Calculated properties

With HSE06 + SOC, we obtain for holes in TiAs2O7 in C2/c an absolute Seebeck coefficient S(T = 600 K) at doping level N = 1e+18 cm⁻³ of 758 μV/K, an absolute Seebeck coefficient S(T = 600 K) at doping level N = 1e+19 cm⁻³ of 560 μV/K, an absolute Seebeck coefficient S(T = 600 K) at doping level N = 1e+20 cm⁻³ of 362 μV/K and an absolute Seebeck coefficient S(T = 600 K) at doping level N = 1e+21 cm⁻³ of 170 μV/K.
With r2SCAN + SOC, we obtain for negative charge carriers (e⁻) in PdP2O6 in C2/c an absolute Seebeck coefficient S(T = 600 K) at doping level N = 1e+18 cm⁻³ of -768 μV/K, an absolute Seebeck coefficient S(T = 600 K) at doping level N = 1e+19 cm⁻³ of -569 μV/K, an absolute Seebeck coefficient S(T = 600 K) at doping level N = 1e+20 cm⁻³ of -371 μV/K and an absolute Seebeck coefficient S(T = 600 K) at doping level N = 1e+21 cm⁻³ of -176 μV/K.